First-principles data

crystal, case, theory, remark, lower bound on the orders of magnitude by which uptake is faster on Cu(111) than on SiOCH at 150 °C, lower bound on the orders of magnitude by which uptake is faster on Cu(111) than on SiOCH at 250 °C, lower bound on the orders of magnitude by which uptake is faster on Cu(111) than on SiOCH at 350 °C, "upper bound on log10 of the uptake-rate ratio, Cu(111) to SiOCH, at 150 °C", "upper bound on log10 of the uptake-rate ratio, Cu(111) to SiOCH, at 250 °C", "upper bound on log10 of the uptake-rate ratio, Cu(111) to SiOCH, at 350 °C"
pristine Cu(111) against a methylated amorphous SiO2 model of SiOCH bearing 2.8 Si-CH3 and 1.4 OH groups per nm², "initial uptake of bis(ethylcyclopentadienyl)ruthenium after the inhibitor (diethylamino)trimethylsilane (100 Pa; a layer with a one-molecule gap in each cell wherever it stays, which leaves SiOCH with none), p_precursor = 10 Pa", transition-state theory on rev-vdW-DF2//r2SCAN+rVV10 (no better than guessing on published processes), "this method missed its lab check on sticking probabilities; first steps on ideal surfaces, not a film's selectivity; one patch of a glass that a learned potential made; the limits are for a further step that takes 1 s or no time; the slab may have a lower form; this approach missed its lab check on selectivity; uptake on Cu(111) may be too high; uptake on SiOCH may be too high", 12.1, 11.2, 8.9, 17.2, 13.0, 10.4